BaSrAgBi (F-43m), P = 4 GPa; PET-OMat-S (machine-learned potential); volume: 32.1 Å³ per atom
vanadium monoselenide (P63/mmc), -2.4% biaxial strain in (0001), no Poisson relaxation; MACE-MPA-0 (machine-learned potential) (remark: not the ground state; without LO-TO splitting); maximum zone-center phonon frequency (no LO-TO splitting): 214 1/cm
Pb2CdSnSe4 (R3m); DFT (PBEsol); G_Hill: 23.88 GPa; Hill Young's modulus E_H: 63.03 GPa; C11: 88.49 GPa; C12: 42.35 GPa; C13: 45.73 GPa; C33: 79.61 GPa
L12 TiCo3, +0.75% isotropic strain within the (001) plane; rSCAN (remark: doubtful); net magnetic moment μ: 0.69 μB per atom